Calculated properties

Hf₃Zr₆Ti₃Fe₂Se₄ (P31m, no. 157), at 6 GPa
functional: MS-B86bl
calculated E_gap: 0.00 eV

Nb₄Mo₂Co₇ (R3m, no. 160), +3.6% biaxial strain in the (0001) plane, other dimensions held
functional: DFT-PBEsol
net magnetic moment μ: 0.16 μB/atom

chalcopyrite cadmium germanium phosphide (I4̄2d, no. 122), +4.5% biaxial strain in the (001) plane, other dimensions held
functional: CHGNet 0.3.0 (machine-learned potential)
elastic strain energy: 28.55 meV per atom
average in-plane stress (tensile positive): 4.137 GPa

Y2Au5P2 (P4/mmm)
functional: DFT (r2SCAN)
density: 11.74 g/cm³
average nearest-neighbor distance: 2.688 Å
a-axis lattice constant: 4.113 Å
unit-cell parameter c: 10.24 Å
mean first-shell distance at the Au site: 2.988 Å